GLLB-SC gives a CCaN2(11-20) slab [R-3m, rhombohedral] (9.3 Å thick film) a calculated minimum direct band gap of 6.947 eV.
GGA-PBE gives the Au_Pt defect in AlMg3Pt2 [Fd-3m, cubic] (sublattice concentration 1/8) a DOS near E_F (about ±0.4 eV) of 0.364 states/eV per atom.
GGA-PBE predicts that an AsMnW(100) slab [P4/nmm, tetragonal] (9.4 Å thick film) (remark: doubtful) has a DOS near E_F (about ±0.2 eV) of 1.006 states/eV per atom.
HSE06 hybrid DFT gives a BeTe(110) slab [F-43m, cubic] (9.9 Å thick film) an E_vac − E_VBM of 5.75 eV.